First-principles data

DD-PBE0 on HSE06 geometries gives Cu_i in monoclinic HfO2 (charge 0, spin 1/2, about C1 symmetry, nucleus: O with 1 Cu at 1.96 Å and 3 Hf at 2.11 to 2.16 Å, 1.96 Å from the atom with the most spin) (remark: this charge is never the stable one) a ¹⁷O A_iso of -27.5 MHz, an anisotropic part b of the ¹⁷O hyperfine interaction (A∥ = a_iso + 2b) of -11.2 MHz, an electric quadrupole interaction constant eQV_zz/h of O-17 of -1.85 MHz and an integrated spin magnetization in the atom's Voronoi volume of 0.068 electrons. HSE06 hybrid DFT predicts that Ag on Si's site in alpha-quartz SiO2 (P3221) (charge 0, spin 1/2, about C2 symmetry, nucleus: O with 2 Si at 1.61 Å, 2.57 Å from the atom with the most spin, mean of 2 alike) (remark: HSE06, which gave the structure, may spread the hole too far) has a ¹⁷O A_iso of -9.79 MHz, an anisotropic part b of the ¹⁷O hyperfine interaction (A∥ = a_iso + 2b) of -3.55 MHz, an electric quadrupole interaction constant eQV_zz/h of O-17 of -5.45 MHz, a η_EFG of 0.19, an integrated spin magnetization in the atom's Voronoi volume of 0.019 electrons and a s contribution to the site's PAW-sphere spin magnetisation of 0.001 electrons. PBEsol on HSE06 geometries gives H_i–C_O in sapphire (Al2O3) (charge 0, spin 1/2, about C1 symmetry, nucleus: O with 4 Al at 1.86 to 1.99 Å, 2.81 Å from the atom with the most spin) a ¹⁷O A_iso of -14.1 MHz, an anisotropic part b of the ¹⁷O hyperfine interaction (A∥ = a_iso + 2b) of -6.49 MHz, an electric quadrupole interaction constant eQV_zz/h of O-17 of 2.16 MHz and an integrated spin magnetization in the atom's Voronoi volume of 0.040 electrons. PBEsol on HSE06 geometries predicts that Vac_Ge in rutile GeO2 (P4_2/mnm) (charge -1, spin 1/2, about Cs symmetry, nucleus: O with 1 O at 1.33 Å, part of the defect and with the most spin) (remark: the state is in doubt) has a ¹⁷O A_iso of -26.8 MHz, an anisotropic part b of the ¹⁷O hyperfine interaction (A∥ = a_iso + 2b) of -116 MHz, an electric quadrupole interaction constant eQV_zz/h of O-17 of 17.9 MHz and an integrated spin magnetization in the atom's Voronoi volume of 0.665 electrons. HSE06 hybrid DFT gives N_O–Li_Zn in InGaZnO4 (P2/m) (Ga and Zn ordered in rows, charge -1, spin 1/2, on the O site with 2 Ga and 2 Zn at a mean 2.03 Å, about Cs symmetry, nucleus: O with 2 Ga at 1.85 to 2.09 Å, 1 Zn at 1.95 Å and 1 Li at 1.99 Å, 2.78 Å from the atom with the most spin, mean of 2 alike) a ¹⁷O A_iso of -12.5 MHz, an anisotropic part b of the ¹⁷O hyperfine interaction (A∥ = a_iso + 2b) of -4.50 MHz, an electric quadrupole interaction constant eQV_zz/h of O-17 of -3.16 MHz, a η_EFG of 0.89, an integrated spin magnetization in the atom's Voronoi volume of 0.024 electrons and a s contribution to the site's PAW-sphere spin magnetisation of 0.002 electrons. r2SCAN on HSE06 geometries gives Cu_Hf in HfZrO4 (Pc) (polar orthorhombic phase, Hf and Zr in alternate (001) planes, charge 0, spin 3/2, about C1 symmetry, nucleus: O with 1 Cu at 2.01 Å, 1 Hf at 2.04 Å and 1 Zr at 2.16 Å, 2.01 Å from the atom with the most spin) (remark: a lower, rearranged state exists; in a test radical the isotropic part was over 25% off the all-electron value) a ¹⁷O A_iso of -23.7 MHz and an anisotropic part b of the ¹⁷O hyperfine interaction (A∥ = a_iso + 2b) of -8.84 MHz. r2SCAN on HSE06 geometries predicts that Sb_Zn in wurtzite ZnO (charge +2, spin 1/2, about C3v symmetry, nucleus: O with 4 Zn at 1.97 to 2.05 Å, 3.11 Å from the atom with the most spin) (remark: this charge is never the stable one; in a test radical the isotropic part was over 25% off the all-electron value) has a ¹⁷O A_iso of -11.7 MHz and an anisotropic part b of the ¹⁷O hyperfine interaction (A∥ = a_iso + 2b) of -2.84 MHz.